Computed values

With r²SCAN-D4//ωB97X-D3(BJ), we obtain for the gas-phase insertion Pt(CH3)2(cod) + SiHCl → Pt(SiHClCH3)(CH3)(cod) (cod: 1,5-cyclooctadiene) (remark: the same calculation in ωB97M-V missed its lab check on transition metals' reaction enthalpies) a Δ_rH(298 K) of -316.2 kJ/mol.

With ωB97M-V//ωB97X-D3(BJ), we obtain for the gas-phase silylation Ni(acac)2 + SiH2Cl2 → Ni(SiHCl2)(acac) + Hacac (Hacac: acetylacetone (enol), acac: acetylacetonate) (remark: not checked against measurements; a ground state's spin is unsure; an atom bridges the metal and another atom in the product) a Δ_rH(298 K) of 136.5 kJ/mol, a Δ_rG(100 °C, 1 bar) of 136.1 kJ/mol, a Δ_rG(200 °C, 1 bar) of 135.9 kJ/mol, a Δ_rG(300 °C, 1 bar) of 135.6 kJ/mol and a Δ_rG(400 °C, 1 bar) of 135.4 kJ/mol.

With r²SCAN-D4//ωB97X-D3(BJ), we obtain for the gas-phase reaction MoH2Cp2 + SiH(NH2)3 → MoH3Cp + Si(NH2)3(cyclo[CHCHCHCHCH]) (second reactant: a molecular model of a hydride on nitride; surface modeled: silicon nitride) (remark: not checked against measurements) a Δ_rH(298 K) of 293.7 kJ/mol.

With PBE0-D3(BJ)//ωB97X-D3(BJ), we obtain for the gas-phase ligand exchange Nb((CH3)3CN)(N(CH3)2)3 + AlH(CH3)2 → NbH((CH3)3CN)(N(CH3)2)2 + Al(N(CH3)2)(CH3)2 (remark: not checked against measurements) a Δ_rH(298 K) of -6.3 kJ/mol.

With r²SCAN-D4//ωB97X-D3(BJ), we obtain for the gas-phase insertion ScCp2Cl + SiF2 → Sc(SiClF2)Cp2 (remark: the same calculation in ωB97M-V missed its lab check on transition metals' reaction enthalpies; the bond is only partly broken in the product) a Δ_rH(298 K) of -108.3 kJ/mol.

With ωB97M-V//ωB97X-D3(BJ), we obtain for the exchange reaction SiBr4(g) + AlI3(g) → SiBr3I(g) + AlBrI2(g) (remark: not checked against measurements) a Δ_rH(298 K) of 1.9 kJ/mol, a Δ_rG(100 °C, 1 bar) of -5.9 kJ/mol, a Δ_rG(200 °C, 1 bar) of -8.0 kJ/mol, a Δ_rG(300 °C, 1 bar) of -9.9 kJ/mol and a Δ_rG(400 °C, 1 bar) of -11.9 kJ/mol.

With PW6B95-D3(BJ)//ωB97X-D3(BJ), we obtain for the gas-phase protolysis Ru(MeCp)2 + CH3OH → Ru(CH3O)(MeCp) + MeCpH (MeCpH: 1-methylcyclopentadiene) (remark: the same calculation in ωB97M-V missed its lab check on transition metals' reaction enthalpies) a Δ_rH(298 K) of 255.9 kJ/mol.

Calculations on the gas-phase ligand exchange TiH2Br2 + AlH3 → TiH3Br + AlH2Br with ωB97M-V//ωB97X-D3(BJ) (remark: not checked against measurements) yield a Δ_rH(298 K) of 39.0 kJ/mol, a Δ_rG(100 °C, 1 bar) of 34.9 kJ/mol, a Δ_rG(200 °C, 1 bar) of 33.4 kJ/mol, a Δ_rG(300 °C, 1 bar) of 31.9 kJ/mol and a Δ_rG(400 °C, 1 bar) of 30.2 kJ/mol.

With PW6B95-D3(BJ)//ωB97X-D3(BJ), we obtain for the gas-phase protolysis RuCp2 + CH3C(O)OH → Ru(CH3C(O)O)Cp + CpH (remark: the same calculation in ωB97M-V missed its lab check on transition metals' reaction enthalpies) a Δ_rH(298 K) of 196.5 kJ/mol.

With PBE0-D3(BJ)//ωB97X-D3(BJ), we obtain for the exchange reaction IrHF5(g) + SiH4(g) → IrH2F4(g) + SiH3F(g) (remark: not checked against measurements; a species has a lower, rearranged form; strong spin-orbit coupling is left out) a Δ_rH(298 K) of -247.2 kJ/mol.

With r²SCAN-D4//ωB97X-D3(BJ), we obtain for the gas-phase abstraction reaction of Cl atoms with Ta(CH3)3Cl2 to give Ta(CH2)(CH3)2Cl2 and HCl (remark: the same calculation in ωB97M-V missed its lab check on transition metals' reaction enthalpies) a Δ_rH(298 K) of -40.8 kJ/mol.

Calculations on the gas-phase reaction Al(CH3CH(CH3)O)(CH3)Cl + HCl → Al(CH3CH(CH3)O)Cl2 + CH4 with PBE0-D3(BJ)//ωB97X-D3(BJ) yield a Δ_rH(298 K) of -141.4 kJ/mol.

With CCSD(T)//ωB97X-D3(BJ), we obtain for the exchange reaction AlF3(g) + BBr3(g) → AlBrF2(g) + BBr2F(g) (remark: not checked against measurements) a Δ_rH(298 K) of -37.4 kJ/mol.

With PW6B95-D3(BJ)//ωB97X-D3(BJ), we obtain for the exchange reaction Ga(CH3)F2(g) + Al(CH3)3(g) → Ga(CH3)2F(g) + Al(CH3)2F(g) (remark: not checked against measurements) a Δ_rH(298 K) of -98.6 kJ/mol.

Calculations on the exchange reaction SnH3(CH3)(g) + AlH3(g) → SnH4(g) + AlH2(CH3)(g) with PBE0-D3(BJ)//ωB97X-D3(BJ) (remark: not checked against measurements) yield a Δ_rH(298 K) of -23.5 kJ/mol.

With ωB97M-V//ωB97X-D3(BJ), we obtain for the gas-phase protolysis MoH2(EtCp)2 + N2H4 → MoH(NH2NH)(EtCp)2 + H2 (remark: this method missed its lab check on transition metals' reaction enthalpies) a Δ_rH(298 K) of 45.4 kJ/mol, a Δ_rG(100 °C, 1 bar) of 66.5 kJ/mol, a Δ_rG(200 °C, 1 bar) of 71.5 kJ/mol, a Δ_rG(300 °C, 1 bar) of 76.1 kJ/mol and a Δ_rG(400 °C, 1 bar) of 80.4 kJ/mol.